Simulation summary

We ran HSE on interstitial Ti in monoclinic HfO2 (P21/c) (net spin 0 μB at charge +4 and 1 μB at charge +3) (remark: the host also self-traps holes; such values missed their lab check) and found that its luminescence band width at 0 K for capture of a hole by the defect with charge +3 is 0.50 eV. When the Ge_N defect in 2H-aluminum nitride (overall spin moment 1 μB when the defect charge is 0, 0 μB when it is -1) is calculated with HISS (remark: such values missed their lab check), the emission linewidth at 0 K for electron capture by the 0 charge state is 0.51 eV and the luminescence band width at 0 K for capture of a hole by the defect with charge -1 is 0.51 eV. We ran r²SCAN on the B_i defect in 4H-silicon carbide (overall spin moment 1 μB when the defect charge is +2, 0 μB when it is +1) (remark: such values missed their lab check) and found that its emission linewidth at 0 K for electron capture by the +2 charge state is 0.37 eV. We ran r²SCAN on Si on N's site in beta-Si3N4 (P63/m) (on the N site with 3 Si neighbours at a mean 1.73 Å, net spin 1 μB at charge 0 and 0 μB at charge -1, in a metastable form at charge -1) (remark: one charge is never the lowest (negative U); such values missed their lab check) and found that its luminescence band width at 0 K for capture of a hole by the defect with charge -1 is 0.58 eV. When the (Al_Si + Au_Si) complex in silicon-I (overall spin moment 1 μB when the defect charge is -1, 0 μB when it is -2) is calculated with DD-r2SCAN (remark: such values missed their lab check), the luminescence band width at 0 K for capture of a hole by the defect with charge -2 is 0.10 eV. When Ru on Al's site in alpha-Al2O3 (R-3c) (net spin 1 μB at charge 0 and 0 μB at charge -1) is calculated with HSE (remark: such values missed their lab check), the emission linewidth at 0 K for electron capture by the 0 charge state is 0.71 eV and the luminescence band width at 0 K for capture of a hole by the defect with charge -1 is 0.73 eV. When the Li_Zr defect in monoclinic zirconia (P2_1/c) (overall spin moment 1 μB when the defect charge is 0, 0 μB when it is -1) is calculated with HSE (remark: such values missed their lab check), the emission linewidth at 0 K for electron capture by the 0 charge state is 0.60 eV. When the (Mg_Si + H_i) complex in low quartz (silica) (overall spin moment 1 μB when the defect charge is 0, 0 μB when it is -1) is calculated with r²SCAN (remark: such values missed their lab check), the emission linewidth at 0 K for electron capture by the 0 charge state is 0.56 eV. When the Ni_Ga defect in beta-gallium oxide (Ga site with O coordination number 6 and average bond distance 2.00 Å, supercell moment 0 μB for charge +1, 1 μB for charge 0) is calculated with HSE (remark: such values missed their lab check), the emission linewidth at 0 K for electron capture by the +1 charge state is 0.53 eV. We ran r²SCAN on the V_O defect in cubic yttrium oxide (overall spin moment 0 μB when the defect charge is 0, 1 μB when it is -1) (remark: the host also self-traps holes; such values missed their lab check) and found that its luminescence band width at 0 K for capture of a hole by the defect with charge -1 is 0.46 eV. When the V_C defect in diamond (carbon) (net magnetization 2 μB (q = 0), 3 μB (q = -1), metastable geometry for q = 0) is calculated with DD-r2SCAN (remark: such values missed their lab check), the emission linewidth at 0 K for electron capture by the 0 charge state is 0.21 eV and the luminescence band width at 0 K for capture of a hole by the defect with charge -1 is 0.23 eV. When the V_O defect in sinoite (disilicon dinitride oxide) (overall spin moment 0 μB when the defect charge is 0, 1 μB when it is -1) is calculated with DD-r2SCAN (remark: such values missed their lab check), the luminescence band width at 0 K for capture of a hole by the defect with charge -1 is 0.69 eV. We ran HISS on Pd on Si's site in zinc-blende SiGe (F-43m) (an ordered alloy, net spin 1 μB at charge +1 and 0 μB at charge 0) (remark: the same atoms are lower as another defect; the spin is unsure; a lower electronic state was found; such values missed their lab check) and found that its luminescence band width at 0 K for capture of a hole by the defect with charge 0 is 0.09 eV. When the N_Ga defect in alpha-gallium nitride (net magnetization 0 μB (q = 0), 1 μB (q = -1), metastable geometry for q = 0) is calculated with HSE (remark: such values missed their lab check), the luminescence band width at 0 K for capture of a hole by the defect with charge -1 is 0.38 eV. We ran HSE on the W_Ga defect in zinc-blende gallium phosphide (F-43m) (overall spin moment 1 μB when the defect charge is 0, 0 μB when it is -1) (remark: such values missed their lab check) and found that its emission linewidth at 0 K for electron capture by the 0 charge state is 0.12 eV and its luminescence band width at 0 K for capture of a hole by the defect with charge -1 is 0.12 eV. When the Co_Hf defect in ordered Hf0.5Zr0.5O2 (Pc) (net magnetization 4 μB (q = +1), 5 μB (q = 0), metastable geometry for q = +1) is calculated with HISS (remark: the same atoms are lower as another defect; may be a broken-symmetry spin state; such values missed their lab check), the emission linewidth at 0 K for electron capture by the +1 charge state is 0.55 eV.